Li8Be4SnGe3 (P-43m) was studied in HSEsol (remark: doubtful: it includes the strain energy of another functional's geometry), where its mixing enthalpy with respect to F$\bar{4}$3m Li$_{2}$BeSn and F$\bar{4}$3m Li$_{2}$BeGe equals 10.89 meV per atom.